DFT results

Neutral antisite W on the Mo sublattice in MoS₈W₃ (P6̄m2) (48-atom cell) was studied in r2SCAN+D3(BJ), where its mean outward relaxation of the nearest neighbours around the defect equals -0.001 Å and its maximum atomic displacement in the host lattice equals 0.006 Å.

Within DFT (r2SCAN), a neutral Y monovacancy (next to 4 S and 2 Se) in AgSSeY (Cmm2) (32-atom cell) is found to have a mean outward relaxation of the nearest neighbours around the defect of 0.102 Å and a maximum atomic displacement in the host lattice of 0.292 Å.